First-principles data

DFT (r2SCAN) predicts that an O atom (bonded to 1 In and 2 Ga; 3.21 Å from the defect) at interstitial H (charge +1; as a hydroxyl; nearest metals Zn at 2.4 Å, Zn at 2.5 Å, Zn at 2.7 Å, Zn at 2.8 Å and Ga at 3.1 Å) in a-InGaZnO (In:Ga:Zn = 3:1:2) (remark: not checked against measurements; a learned potential made the glass; without the cell's charged background, about 0.2 eV higher per unit of positive charge; with the core hole its sign may differ) has an initial-state chemical shift of the O 1s binding energy from its mean in the defect-free film of 0.23 eV and an initial-state O 1s core-level shift (CLS) from the same atom's binding energy in the pristine structure of 0.10 eV.
r²SCAN on HSE06 geometries predicts that an oxygen dopant on a phosphorus site paired with a sulfur dopant on a phosphorus site in indium monophosphide (charge +1, spin 1/2, about Cs symmetry, nucleus: In with 4 P at 2.55 to 2.58 Å, 7.05 Å from the atom with the most spin, mean of 2 alike) (remark: this charge is never the stable one; the isotropic part lacks core polarization; in a test radical the isotropic part was over 25% off the all-electron value) has an isotropic hyperfine coupling constant a_iso for ¹¹⁵In of 72.5 MHz and an anisotropic ¹¹⁵In hyperfine interaction constant b (A∥ = a + 2b) of 2.70 MHz.
r²SCAN + T-matrix and Boltzmann transport predicts that a hafnium dopant on a gallium site in gallium(III) antimonide (charge +1, no free-carrier scattering, 1e20 defects/cm³, 300 K, relaxation-time approximation) (remark: this method missed its lab check on dopants that give free carriers; the defect's scattering is probably a little low) has a phonon frequency at 50% cumulative lattice thermal conductivity of 1.0 THz and a Λph at 50% cumulative κph of 180 nm.
DFT (r2SCAN) gives Sc- and H-doped o-HfO2 (Pca2₁), Sc on 6.25% of cation sites and H on 3.12% of anion sites (stress-free, one quasi-random Hf30Sc2O62H2 cell, uniform polarization reversal with the polar and spacer layers swapping roles) (remark: not checked against measurements; another path to the same state is lower) a barrier height for polarization switching of 75.4 meV per formula unit.
RPBE//r²SCAN+rVV10 predicts that a neutral S atom on Ge's site in H/Ge(111) (1.25 nm² cell) (remark: r2SCAN+rVV10 missed its lab check; includes a rearrangement of the surface; the dopant has lost some of that site's bonds) has a layer-8-to-surface segregation energy, negative if favored of -0.67 eV.
PBEsol on r²SCAN geometries predicts that an additional phosphorus atom in the amorphous Ru50Zr50 matrix (relaxed from the largest voids, mean over sites) (remark: not checked against measurements; a learned potential made the glass) has a solution energy with bulk phosphorus as the reference state of -2.05 eV and an E_sol at the TS of the minimum-barrier hop (vs. bulk P) of -1.30 eV.
r²SCAN-D4/SMD//B3LYP-D4 with no outer waters gives the aqueous conversion of [Zr(C6H5O3)(OH)(H2O)4]²⁺ (pentagonal bipyramidal, singlet, ligand bound by 1 carbonyl O and 1 phenolic O) to [Zr(C6H5O3)(OH)(H2O)5]²⁺ (dodecahedral, singlet, ligand bound by 1 carbonyl O and 1 phenolic O) (balanced by liquid water; ligand, in any protonation state: maltolate) (remark: not checked against measurements) a ΔG°(25 °C) of 14.5 kJ/mol.
DFT-PBEsol predicts that the asymmetric 61.9° grain boundary (1 -5 5)/(-7 -1 1) (Σ17) in bcc Ta (remark: not checked against measurements; may depend on the cell's size) has a grain boundary energy of 1.37 J/m^2.
r²SCAN + transition-state theory gives interstitial H2 in a-InGaZnO with In:Ga:Zn = 1:4:1 (mean over sites beside voids) (remark: a learned potential made the glass; not checked against measurements) a log10 of the lowest-barrier hop rate per second for H2 migration, charge 0, at 100 °C of -2.5, a log10 of the lowest-barrier hop rate per second for H2 migration, charge 0, at 250 °C of 1.8 and a log10 of the lowest-barrier hop rate per second for H2 migration, charge 0, at 400 °C of 4.2.
binary-encounter-Bethe (BEB) theory on Hartree-Fock orbitals with an ωB97M-V threshold gives gaseous GaMe(O2CH) (name: (formato)(methyl)gallium) (remark: this method missed its lab check) a peak total electron-impact ionisation cross-section of 10.1 Å².
r²SCAN+rVV10 gives the reaction Co* + 2 CF3COOH(g) → Co vacancy holding 2 H + Co(CF3COO)2(g) at a top Co atom (originally bonded to 5 O) on adsorbate-free CoO(100) (1.42 nm² cell) (remark: this method missed its lab check on which materials etch; a structure isn't fully relaxed) an overall reaction energy, normalised to the number of atoms removed of 0.47 eV.
DFT (r2SCAN) gives titanium diffusing by the vacancy mechanism in niobium(III) nitride in P-6m2 (on Nb's site, paired with a vacancy of Nb, rich limits set by the pure elements or spontaneous vacancies, ignoring other compounds) (remark: this method missed its lab check; diffusion in real samples may be far faster) a Q with thermal equilibrium vacancies (Nb-rich limit) of 6.44 eV and a Q with thermal equilibrium vacancies (N-rich limit) of 3.78 eV.
binary-encounter-Bethe (BEB) theory on G0W0 levels//ωB97X-D3(BJ) gives gaseous Ti(OMe)4(OMe2) (name: (dimethyl ether)tetramethoxotitanium) (remark: not checked against measurements) a Maxwellian electron-impact ionization rate coefficient at Te = 2 eV of 7e-16 m³/s, a Maxwellian electron-impact ionization rate coefficient at Te = 3 eV of 5.8e-15 m³/s, a Maxwellian electron-impact ionization rate coefficient at Te = 5 eV of 3.9e-14 m³/s and a Maxwellian electron-impact ionization rate coefficient at Te = 10 eV of 2.1e-13 m³/s.
hybrid DFT (HSE06) gives a hafnium dopant on an indium site paired with a magnesium dopant on an indium site in c-diindium trioxide (charge +1, spin 1/2, on the In site with 6 O at a mean 2.18 Å and the In site with 6 O at a mean 2.19 Å, about C1 symmetry, nucleus: In with 6 O at 2.12 to 2.29 Å, 2.29 Å from the atom with the most spin) (remark: the isotropic part lacks core polarization) a smallest-magnitude principal value of the ¹¹⁵In hyperfine tensor of -46.4 MHz, an intermediate-magnitude principal value of the ¹¹⁵In hyperfine tensor of -48.1 MHz and a ¹¹⁵In hyperfine A-tensor eigenvalue with the largest absolute value of -54.0 MHz.
harmonic transition-state theory on r²SCAN+rVV10//rev-vdW-DF2 predicts that the reaction Al(N(CH3)2)(iPr-amd)* → Al(iPr-amd)* + N(CH3)2* on Al/Cu-terminated θ-CuAl2(101) (iPr-amd: N,N'-diisopropylacetamidinate) (remark: the same calculation in rev-vdW-DF2 missed its lab check on barriers) has a log10 k_fwd (s⁻¹) at 200 °C of 5.2, a log10 k_fwd (s⁻¹) at 300 °C of 6.7, a log10 k_fwd (s⁻¹) at 400 °C of 7.8 and a log10 kb (s⁻¹ per site, unit coverages) at 300 °C of 10.5.
DFT (r2SCAN) gives an O atom (bonded to 2 In and 1 Zn; 2.67 Å from the defect) at an O vacancy with one H 2.3 Å away (charge -1; as H on metal; the missing O was bonded to 1 In, 1 Ga and 1 Zn; the metals nearest to the vacant site are Ga at 1.6 Å, In at 1.8 Å, Zn at 2.6 Å, Zn at 2.9 Å and Ga at 3.4 Å) in a-InGaZnO (In:Ga:Zn = 2:1:1) (remark: such values missed their lab check; a learned potential made the glass; metals trap two of the electrons, and in HSE06 such forms are almost never as stable as charge +1) a C_Q(¹⁷O) of 3.28 MHz and an EFG asymmetry parameter η of 0.55.
r²SCAN+rVV10//rev-vdW-DF2 predicts that H* + SiCH3* → Si* + CH4* on W(110) (remark: the same calculation in rev-vdW-DF2 missed its lab check; only an estimate, as no saddle converged) has a ΔE‡ from the separately adsorbed reactants of 1.69 eV.
r²SCAN with a full core hole predicts that an O atom (of a hydroxyl; neighbours Zn at 2.08 Å (which has 5 O), In at 2.23 Å (6 O), In at 2.28 Å (7 O); H at 0.973 Å; 0.97 Å from the defect) at interstitial H (charge +1; as a hydroxyl; nearest metals Zn at 2.5 Å, In at 2.7 Å, Zn at 2.7 Å, In at 2.8 Å and Ga at 3.1 Å) in a-InGaZnO (In:Ga:Zn = 2:3:1) (remark: such values missed their lab check; a learned potential made the glass; includes a lasting rearrangement of the glass) has a defect-induced shift of the same atom's O K-edge onset of 1.78 eV and a defect-induced shift of the same atom's O K-edge absorption centroid of 0.82 eV.
optB88-vdW//rev-vdW-DF2 gives Al(C2H5)3* dissociation to Al(C2H5)2* and C2H5* on the Al-terminated Al3Ta(110) surface at a precoverage of 17.9 Ta nm⁻² (1.4 nm² cell) (remark: the same calculation in rev-vdW-DF2 missed its lab check on clean surfaces' barriers; no saddle, as the path falls straight to the products; the top lies below the separated reactants or products) a maximum energy along the proposed reaction path, relative to the gas-phase reactant of -3.31 eV.
PBE0-D3(BJ)/SMD//B3LYP-D4 predicts that the reaction Hf(OH)3-OHf(OH)3 + HO2⁻ (aq, Hf-O cleavage, anion O-O bond kept, HfO2 cluster model) (3 further explicit waters, etchant at 1 mol/L, a path on which the metal first binds the new group) (remark: this method missed its lab check; the change with temperature is unreliable; the metal has fewer neighbors than in many solids, so may react far more easily than its film; the metal may hold too few waters; ωB97M-V's barriers on metals are below measured ones; forms with a further bridge, which can be much lower, were left out) has a log10 k (Eyring, per bond, k in s⁻¹, 80 °C, 1 M etchant) of 7.4.
DFT (r2SCAN) gives an osmium dopant on a silicon site in zinc-blende SiGe in F-43m (an ordered alloy, charge 0, atom: Si with 4 Ge at 2.40 to 2.42 Å, 3.9 Å from the defect) (remark: metastable, as the same atoms form a lower defect) a Si Bader charge q (ground state) of 0.33 e and a defect-induced change in the Bader charge on silicon of -0.02 e.
DFT (r2SCAN) gives interstitial H in non-crystalline Sn-Zn oxide of metal ratio Sn:Zn = 1:1 (mean over samples) (remark: a learned potential made the glass; not checked against measurements; the RPA puts such levels lower in energy; some of its traps are shallow in r2SCAN, and may ionise in a larger cell) a thermodynamic (+1/-1) level measured downwards from the conduction band minimum, with the site optimized separately for each charge state of -0.77 eV.
LAK ΔSCF on r²SCAN geometries gives the nearest metal to an H on metal at an O vacancy holding one H (charge +1) in amorphous form of Ga2O3 (remark: not checked against measurements; a learned potential made the glass; without the cell's charged background, about 0.2 eV higher per unit of positive charge; some sites include a lasting rearrangement of the glass) a mean Ga 2p core-level binding-energy shift over 24 Ga sites (relative to the Ga mean in the defect-free film) of 0.16 eV, a min. ΔBE(Ga 2p) (24 Ga sites, vs. mean Ga BE of the defect-free film) of -0.30 eV, a Ga 2p binding energy minus its mean over Ga atoms in the defect-free film, highest of 24 sites where the atom in question is Ga of 0.66 eV, a Ga 2p XPS binding energy shift from the gallium average of the defect-free film, mean of the 14 sites coordinated to 3 O and 1 H of 0.11 eV and a Ga 2p XPS binding energy shift from the gallium average of the defect-free film, mean of the 10 sites coordinated to 4 O and 1 H of 0.23 eV.
DFT (r2SCAN) gives substitutional oxygen paired with substitutional sulfur in carbon in Fd-3m (in its lowest form at each charge) a charge-state +2 relaxation volume, Fermi level pinned to the valence band edge of 10.5 Å³, a V_rel (q = +2, EF = CBM) of 12.2 Å³, a dΔE_f/dε for (001) in-plane biaxial strain (positive in tension), q = +2, εF = 0 at the VBM of -529 meV/%, a strain derivative of the defect formation energy for uniaxial stress along [110] (tensile strain positive), charge state +2, EF at the VBM, minimum over defect orientations of -355 meV/% and a maximum strain derivative of the defect formation energy over orientations, uniaxial tension along [110], charge state +2, Fermi level at the VBM of -167 meV/%.
PBEsol on HSE06 geometries gives potassium at an interstitial site in alpha-quartz silicon(IV) oxide (charge 0, spin 1/2, about C1 symmetry, nucleus: O with 2 Si at 1.60 to 1.62 Å, 3.32 Å from the atom with the most spin) (remark: this charge is never the stable one) a ¹⁷O Fermi contact term of -11.0 MHz, a ¹⁷O anisotropic HFCC A_aniso (A∥ = A_iso + 2A_aniso) of -0.71 MHz, an oxygen-17 quadrupole coupling constant (QCC) of -5.16 MHz and a Voronoi spin population of the atom of 0.014 electrons.
HSE06 ΔSCF on r²SCAN+rVV10 geometries predicts that a C atom (in C5H5Mg; bonded to H, 2 C and Mg; one of 5 alike) of the adsorbed product of the step O-H* + MgCp2 → O-Mg(C5H5)* + CpH on hydroxylated monoclinic HfO2(-111), with 2.3 terminal OH, 2.3 bridging OH and 2.3 H2O per nm² (coverage 0.76 per nm²) (remark: its lab check passed, but had no case like this; the product may have lower forms) has a binding energy Eb of the carbon 1s level with respect to the vacuum level of the surface without adsorbates (calibrated to one measured line) of 288.90 eV.
r²SCAN+rVV10 with HSE06 band edges gives a strontium dopant on an aluminum site in Al2SbAs in P-4m2 (an ordered alloy, with the pure elements as reservoirs) (remark: not converged with the cell's size; not checked against measurements) a defect formation energy at mid-gap of 0.64 eV and a preferred defect charge q with the electron chemical potential at mid-gap of -1 e.
r²SCAN+rVV10 on rev-vdW-DF2 geometries gives an ordered monolayer of the alcohol C18H38O (R-OH → RO* + H*, R = octadecyl, H* on a surface anion) on unpassivated (110) face of rutile-structured GeO2 (3.74 molecules per nm², 2 per cell) (remark: not checked against measurements; sensitive to the slab's thickness; protons moved, so the layer isn't quite the equation's product) a reaction energy per molecule relative to the uncoated surface and gas-phase molecules (negative = favorable) of -3.12 eV.
DFT-PBEsol gives the band of the C-H stretch of CH3 bonded to Al and Mo (the higher in wavenumber of 2 such; one mode per cell) at the reacting site after the step AlMe3 → AlMe2* + Me* on bare Mo(110) (1.1 nm² cell) (remark: such values missed their lab check in r2SCAN+rVV10; the product may have lower forms) a harm. freq. of 2949 cm^-1.
hybrid DFT (HSE06) predicts that substitutional aluminum paired with substitutional phosphorus in germanium (in its lowest form at each charge) has a minimum principal component of the elastic dipole tensor for q = 0 (positive = expansive) of -1.6 eV, an intermediate principal elastic dipole component, charge 0 (sign convention: positive = expansive) of -1.3 eV and a maximum eigenvalue of the elastic dipole tensor Pij for q = 0 (positive = expansive) of -1.3 eV.
hybrid DFT (HSE06) predicts that cobalt at an interstitial site in gallium monoarsenide (charge +1, spin 1, about Td symmetry, nucleus: As with 4 Ga at 2.47 to 2.49 Å and 1 Co at 2.83 Å, 2.83 Å from the atom with the most spin, mean of 6 alike) has a CQ(⁷⁵As) of 30.5 MHz, an EFG asymmetry parameter η of 0.13, a Voronoi spin population of the atom of 0.000 electrons, a s-orbital spin population in the atom's PAW sphere of 0.003 electrons, an atomic p spin population ρp (PAW sphere) of -0.001 electrons and a d-orbital spin population in the atom's PAW sphere of 0.001 electrons.
hybrid DFT (HSE06) gives Ca on Al's site next to Zn on Al's site in wurtzite AlN in P63mc (charge +1, spin 3/2, about Cs symmetry, nucleus: Al with 4 N at 1.86 to 1.90 Å, 1.9 Å from the atom with the most spin, mean of 2 alike, the lower in isotropic coupling's size of 2 such) (remark: a state with opposed spins is lower; the ground state is unsure; the isotropic part lacks core polarization) an aluminum-27 A-tensor principal value closest to zero of -8.59 MHz, a ²⁷Al principal hyperfine constant Aii (middle in magnitude) of -9.42 MHz and a principal ²⁷Al hyperfine coupling of largest magnitude of -9.62 MHz.